DFT results

Within r²SCAN, a neutral missing Zn atom (V_Zn) in NiCuZnAl (No. 99) (pure-element reservoirs, 32-atom supercell) is found to have an E_form of 1.6 eV. Within WC, thallium hexafluorogermanate (No. 225) is found to have a conduction-band effective mass of 0.57 m_0. BaGa4O7 (No. 176) was studied in MACE-MPA-0 (machine-learned potential), where its polycrystalline shear modulus in the Voigt-Reuss-Hill approximation equals 59.78 GPa, its E_Hill equals 154.8 GPa, its elastic stiffness coefficient c11 equals 207.2 GPa, its elastic stiffness coefficient c12 equals 100.5 GPa, its elastic stiffness coefficient c13 equals 68.98 GPa and its elastic stiffness coefficient c33 equals 239.8 GPa. Within GGA-PBEsol, thulium(III) hydride (No. 194) is found to have a DOS within ~0.2 eV of E_F of 1.825 states/eV per atom, a spin polarisation of the electronic states near the Fermi level of -96.24 % and a maximum spin magnetic moment on a single atom of 1.649 μB. Within PBEsol+DMFT, substitutional N on the C site (N_C) (next to 3 Ta and 3 Ti) in TaTi2C3 (No. 164) (1-in-12 replacement) is found to have a largest lasting magnetic moment of any d shell in the paramagnetic regime of 0.014 μB and a maximum instantaneous local moment of a d shell of 1.506 μB. Within BLYP, ZrTiSn (No. 189) (remark: doubtful: it includes the strain energy of another functional's geometry) is found to have a formation energy of -0.3 eV/atom. Within GGA-PBEsol, the (110) surface of PtAg2Cu3 (Pmmm) (4.4 Å film) (remark: doubtful) is found to have a DOS within ~0.2 eV of E_F of 0.337 states/eV per atom. Substitutional Ag on the Zn site (Ag_Zn) in Lu2ZnO4 (No. 12) (1-in-4 replacement) was studied in GGA-PBEsol, where its calculated widest DOS gap near the Fermi level E_F equals 2.386 eV and its calculated energy separation between the highest filled and lowest empty states equals 0.155 eV. Nb2Co2In (No. 127) was studied in r²SCAN, where its mean atomic volume equals 15 Å^3/atom. Within HSE12, a (100)-oriented TbNi2B2C surface (No. 139) (d_slab = 5.2 Å) is found to have a net magnetization of 1.1 Bohr magnetons per atom. Within r²SCAN, neutral Al on the Ti site (Al_Ti) in titanium trialuminide (No. 166) (36-atom supercell) is found to have an average nearest-neighbor outward relaxation at the defect site of 0.029 Å and a maximum atomic displacement in the host lattice of 0.038 Å. Substitutional Ni on the Pt site (Ni_Pt) in Ir3Pt (No. 123) (1-in-8 replacement) was studied in r2SCAN+rVV10, where its substitution energy equals 0.0 eV. a (010)-oriented RbGeF2Cl surface (No. 11) (d_slab = 18.0 Å) was studied in SG4 (remark: doubtful: it includes the strain energy of another functional's geometry), where its surface formation energy equals 0.1 J/m2. Within HSE06, a (10-10)-oriented Sc2Zn3Al surface (No. 194) (d_slab = 13.6 Å) is found to have a DOS within ~0.2 eV of E_F of 0.641 states/eV per atom. Within r²SCAN, substitutional Hg on the Na site (Hg_Na) in KNa2VO4 (No. 121) (1-in-8 replacement) is found to have a net spin magnetic moment per cell of 1 μB and a maximum spin magnetic moment on a single atom of 0.256 μB. Within HSE06, substitutional Cl on the O site (Cl_O) in Ba2MgB2O6 (No. 166) (1-in-24 replacement) is found to have a substitution energy of 4.9 eV.